DFT results

gas-phase dissociation TiEtCl⁻ (rearranged) → TiEt⁻ + Cl | ωB97M-V//ωB97X-D3(BJ) (remark: not checked against measurements; a ground state's spin is unsure) | ΔE_diss(0 K): 4.98 eV
gas-phase dissociation Ga(vinyl)⁺ → Ga + C2H3⁺ | ωB97M-V//ωB97X-D3(BJ) (remark: not checked against measurements) | ΔE_diss(0 K): 3.60 eV
gas-phase dissociation HfCp2Cl⁻ → HfCp2⁻ + Cl | ωB97M-V//ωB97X-D3(BJ) (remark: not checked against measurements) | ΔE_diss(0 K): 5.80 eV
RhO⁻ + OH dissociation channel of gas-phase RhO(OH)⁻ | ωB97M-V//ωB97X-D3(BJ) (remark: not checked against measurements) | ΔE_diss(0 K): 4.17 eV
the gas-phase dissociation Ta(OH)3⁻ → Ta(OH)2⁻ + OH | ωB97M-V//ωB97X-D3(BJ) (remark: not checked against measurements; the ion is at best metastable) | ΔE_diss(0 K): 4.75 eV
the gas-phase dissociation Ta(allyl)Cl4⁻ → Ta(allyl)Cl3⁻ + Cl | ωB97M-V//ωB97X-D3(BJ) (remark: not checked against measurements) | ΔE_diss(0 K): 3.63 eV
WH2F3⁻(g) → WHF3⁻(g) + H(g) | ωB97M-V//ωB97X-D3(BJ) (remark: not checked against measurements; a ground state's spin is unsure; spin-contaminated) | ΔE_diss(0 K): 2.86 eV
loss of F⁺ from gas-phase SeOF3⁺ leaving neutral SeOF2 | ωB97M-V//ωB97X-D3(BJ) (remark: not checked against measurements) | ΔE_diss(0 K): 7.96 eV
gas-phase dissociation of the loosely bound CHClI2⁻ complex into CHI2⁻ and Cl | ωB97M-V//ωB97X-D3(BJ) (remark: not checked against measurements) | ΔE_diss(0 K): 2.76 eV
gas-phase dissociation TeMe2⁺ → TeMe⁺ + CH3 | ωB97M-V//ωB97X-D3(BJ) (remark: not checked against measurements) | ΔE_diss(0 K): 2.78 eV
the gas-phase dissociation Co(CO)2(NO)⁻ → Co(CO)2⁻ + NO | ωB97M-V//ωB97X-D3(BJ) (remark: not checked against measurements; spin-contaminated; a ground state's spin is unsure) | ΔE_diss(0 K): 2.38 eV
gas-phase dissociation HfBr(NMe2)2⁺ → HfBr(NMe2)⁺ + NMe2 | ωB97M-V//ωB97X-D3(BJ) (remark: not checked against measurements) | ΔE_diss(0 K): 4.49 eV
gas-phase dissociation FCO⁻ (much stretched) → CF⁻ + O | ωB97M-V//ωB97X-D3(BJ) (remark: not checked against measurements) | ΔE_diss(0 K): 8.79 eV
the gas-phase dissociation TaCl4(OH)⁺ → TaCl3(OH)⁺ + Cl | ωB97M-V//ωB97X-D3(BJ) (remark: not checked against measurements) | ΔE_diss(0 K): 0.50 eV
gas-phase dissociation AlMe(NMe2)2⁻ → AlMe(NMe2)⁻ + NMe2 | ωB97M-V//ωB97X-D3(BJ) (remark: not checked against measurements; the ion is at best metastable) | ΔE_diss(0 K): 2.58 eV
gas-phase dissociation InMe2(StBu)⁺ → InMe2⁺ + StBu | ωB97M-V//ωB97X-D3(BJ) (remark: not checked against measurements) | ΔE_diss(0 K): 1.20 eV
the gas-phase dissociation Pt(C2H4)(CO)3⁺ → Pt(C2H4)(CO)2 + CO⁺ | ωB97M-V//ωB97X-D3(BJ) (remark: not checked against measurements) | ΔE_diss(0 K): 6.63 eV
gas-phase dissociation WCl5(OMe2)⁺ → WCl4(OMe2)⁺ + Cl | ωB97M-V//ωB97X-D3(BJ) (remark: not checked against measurements; far from the other functionals) | ΔE_diss(0 K): 1.94 eV
gas-phase dissociation SiH2(py)⁺ → SiH(py)⁺ + H, py: pyridine | ωB97M-V//ωB97X-D3(BJ) (remark: not checked against measurements) | ΔE_diss(0 K): 2.41 eV
the gas-phase dissociation HfEtCl3⁻ → HfCl3 + C2H5⁻ | ωB97M-V//ωB97X-D3(BJ) (remark: not checked against measurements) | ΔE_diss(0 K): 4.21 eV
loss of F⁻ from gaseous AsFCl2⁻ to give AsCl2 | ωB97M-V//ωB97X-D3(BJ) (remark: not checked against measurements) | ΔE_diss(0 K): 2.79 eV
gas-phase dissociation SiCl(OEt)⁻ → SiCl + OEt⁻ | ωB97M-V//ωB97X-D3(BJ) (remark: not checked against measurements) | ΔE_diss(0 K): 3.59 eV
gas-phase dissociation AlCl3(PMe3)⁻ (in loosely held pieces) → AlCl3⁻ + PMe3 | ωB97M-V//ωB97X-D3(BJ) (remark: not checked against measurements; the ion is at best metastable; a dipole-bound anion wouldn't show in this basis) | ΔE_diss(0 K): 0.29 eV
loss of F⁺ from gas-phase SnH2F⁺ leaving neutral SnH2 | ωB97M-V//ωB97X-D3(BJ) (remark: not checked against measurements) | ΔE_diss(0 K): 13.26 eV